{"compound": "Ta", "space_group": "Im-3m", "system": "dissolved Li", "method": "optB86b-vdW on r2SCAN geometries", "remark": "the same calculation in r2SCAN missed its lab check on differences between solutes", "activation energy for vacancy-mediated diffusion at equilibrium, referenced to the most stable site [eV]": 3.76}
{"compound": "Hf", "space_group": "P63/mmc", "system": "Be solute", "method": "RPBE on r2SCAN geometries", "remark": "the same calculation in r2SCAN missed its lab check on differences between solutes", "activation energy for vacancy-mediated diffusion at equilibrium, referenced to the most stable site [eV]": 3.05}
{"compound": "Zr", "space_group": "P63/mmc", "system": "Ca solute", "method": "r2SCAN", "remark": "this method missed its lab check on differences between solutes", "activation energy for vacancy-mediated diffusion at equilibrium, referenced to the most stable site [eV]": 2.85}
{"compound": "Rh", "space_group": "Fm-3m", "system": "dissolved K", "method": "PBEsol on r2SCAN geometries", "remark": "the same calculation in r2SCAN missed its lab check on differences between solutes", "activation energy for vacancy-mediated diffusion at equilibrium, referenced to the most stable site [eV]": 3.35}
{"compound": "W", "space_group": "Pm-3n", "system": "Mn solute", "method": "optB86b-vdW on r2SCAN geometries", "remark": "the same calculation in r2SCAN missed its lab check on differences between solutes", "activation energy for vacancy-mediated diffusion at equilibrium, referenced to the most stable site [eV]": 6.29}
{"compound": "Cu", "space_group": "Fm-3m", "system": "Sb solute", "method": "PBEsol on r2SCAN geometries", "remark": "the same calculation in r2SCAN missed its lab check on differences between solutes", "activation energy for vacancy-mediated diffusion at equilibrium, referenced to the most stable site [eV]": 1.70}
{"compound": "Au", "space_group": "Fm-3m", "system": "Bi solute", "method": "PBEsol on r2SCAN geometries", "remark": "the same calculation in r2SCAN missed its lab check on differences between solutes", "activation energy for vacancy-mediated diffusion at equilibrium, referenced to the most stable site [eV]": 1.04}
{"compound": "Re", "space_group": "P63/mmc", "system": "Be solute", "method": "optB86b-vdW on r2SCAN geometries", "remark": "the same calculation in r2SCAN missed its lab check on differences between solutes", "activation energy for vacancy-mediated diffusion at equilibrium, referenced to the most stable site [eV]": 4.67}